Simulation summary

[r2SCAN+rVV10] rocksaline MoMgN2: computed width of the largest electronic gap close to EF = 0.861 eV, computed energy of the lowest unoccupied state relative to the highest occupied state = 0.861 eV
[HISS] BiNiF5 (space group C2/c, no. 15) (remark: not the ground state): computed width of the largest electronic gap close to EF = 6.063 eV, computed energy of the lowest unoccupied state relative to the highest occupied state = 6.063 eV, max. atomic spin moment ms = 1.814 μ_B